Task: estimate the r²SCAN+rVV10 result for Mg and Zr co-doped wurtzite GaN (16.7% and 16.7% of cation sites, respectively) ((0001) film, 0% biaxial strain, one Ga<sub>32</sub>Mg<sub>8</sub>Zr<sub>8</sub>N<sub>48</sub> SQS, single-domain).
Answer: clamped-ion term e33^(0) -0.80 C/m2, internal-strain part of the piezoelectric stress constant e33 2.63 C/m2 and clamped-ion elastic stiffness C33 380 GPa

Task: estimate the CCSD(T)//ωB97X-D3(BJ) result for the gas-phase oxidative addition of HI to RhCl(PF3) to form RhHClI(PF3) (remark: the same calculation in ωB97M-V missed its lab check on transition metals' reaction enthalpies).
Answer: Δ<sub>r</sub>H(298 K) -181.0 kJ mol⁻¹